Calculated properties

When the reaction Ti(CH3CH(CH3)O)3(NH2)* → Ti(CH3CH(CH3)O)3* + NH2* on N/Ti-terminated TiN(100) is calculated with rev-vdW-DF2, the Ti-N distance in the transition state (breaking bond) is 4.23 Å, the magnitude of the transition state's imaginary frequency (rigid slab) is 81 cm-1, the net Bader charge on the adsorbate in the transition state is -0.84 e and the zero-point correction to the forward barrier is -0.06 eV.